DFT results

## B4N3P [Amm2]
GFN1-xTB (tight binding) results
polycrystalline longitudinal elastic wave velocity v_l: 13.57 km/s
aggregate shear-wave velocity V_S: 8.461 km/s
Θ_D (elastic): 1421 K